AuFeI4 (gold iron iodide) [I-4], on the lattice of AgFeI4
functional: DFT (PBEsol)
net magnetic moment μ: 0.81 μB per atom